Simulation summary

Task: estimate the PBEsol result for KHg4Bi2As (space group No. 123) (remark: doubtful: the cell and its end members may not have kept one structure).
Answer: KHg4Bi3–KHg4As3 mixing energy (P4/mmm endmembers as reference) 35.55 meV per atom